r2SCAN+rVV10 run on bare W(110), surface W atom (bonded to 10 W, and to 2 C and Ru of the adsorbate; level with the adsorbate-free surface's top heavy atom) beside the adsorbed product of the step Ru(dmbd)(CO)3 → Ru(dmbd)(CO)2* + CO* (dmbd = 2,3-dimethylbutadiene), coverage 0.88 per nm² (remark: the product may have lower forms) finished: shortest bond length W-W = 2.64 Å, longest bond length W-W = 3.29 Å, shortest bond length W-C (to the adsorbate) = 2.25 Å, longest bond length W-C (to the adsorbate) = 2.26 Å, bond length W-Ru (to the adsorbate) = 2.51 Å